Crystal, Case, Theory, Remark, C_Q(⁶⁷Zn) [MHz]
underdense amorphous InGaZnO4 of density 5.24 g/cm³, "Zn atom (bonded to 4 O; 2.36 Å from the defect) at interstitial H (charge -1; as a hydroxyl; nearest metals Zn at 2.4 Å, Zn at 2.4 Å, Ga at 2.6 Å, In at 2.9 Å and In at 3.5 Å)", LAK on r²SCAN geometries, "such values missed their lab check; a learned potential made the glass; it may ionize in a larger cell; metals trap two of the electrons, and in HSE06 such forms are almost never as stable as charge +1", -10.9